{"compound": "CsPt₂Te₃(001) surface", "space_group": "Pmmn", "method": "r²SCAN+rVV10", "vacuum work function [eV]": 2.15}
{"compound": "Ta₂BC(101) surface", "space_group": "Cmcm", "method": "GGA-PBEsol", "vacuum work function [eV]": 4.09}
{"compound": "CaNiSi₂(131) surface", "space_group": "Cmcm", "system": "no spin", "method": "GGA-PBEsol", "vacuum work function [eV]": 3.93}
{"compound": "Hf₃O(10-11) surface", "space_group": "R-3c", "method": "r²SCAN", "vacuum work function [eV]": 3.23}
{"compound": "K₅Pa₄Ir₁₂Si₁₂(010) surface", "space_group": "Cmmm", "method": "r²SCAN+rVV10", "vacuum work function [eV]": 2.12}
{"compound": "Ag₃AlO₄(110) surface", "space_group": "P-43n", "method": "r²SCAN", "vacuum work function [eV]": 6.08}
{"compound": "Hf₂N₃H₂(010) surface", "space_group": "C2/m", "method": "r²SCAN+D4", "vacuum work function [eV]": 2.03}
{"compound": "B2 RuGa(110) surface", "space_group": "Pm-3m", "method": "r²SCAN", "vacuum work function [eV]": 4.73}